## hydroxylated monoclinic HfO2(-111), with 2.3 terminal OH and 2.3 bridging OH per nm², N atom (in C2CoNO3; bonded to O and Co) of the adsorbed product of the step Co(CO)3(NO) → Co(CO)2(NO)* + CO, coverage 0.76 per nm²
HSE06 ΔSCF on r2SCAN+rVV10 geometries results
remark: not checked against measurements; the product may have lower forms; less sure, as electrons probably drifted into a level that the hole pulls down
binding-energy shift ΔE_b of the N 1s photoemission peak, taking N attached to both O and Co in gas-phase Co(CO)3(NO) as zero: -1.88 eV

## Ru(0001)-p(2×2)-O (θ = 1/4, hcp sites), N atom (bonded to 2 C and Si, and to Ru of the surface) of intact adsorbed SiH2(NEt2)2, adsorption density 0.57 nm⁻²
r2SCAN ΔSCF on r2SCAN+rVV10 geometries results
remark: not checked against measurements; partly dissociated, with a bond stretched by over 18%; at best metastable, as a reacted form is lower; a bond of the surface opens
core-level N 1s binding-energy shift (relative to N bonded to 2 C and Si in gaseous SiH2(NEt2)2, after adding the adsorbate-free surface's work function): 0.18 eV
initial-state part of the N 1s shift (relative to N bonded to 2 C and Si in gaseous SiH2(NEt2)2, after adding the adsorbate-free surface's work function): 2.84 eV
final-state (screening) part of the N 1s shift (relative to N bonded to 2 C and Si in gaseous SiH2(NEt2)2, after adding the adsorbate-free surface's work function): -2.66 eV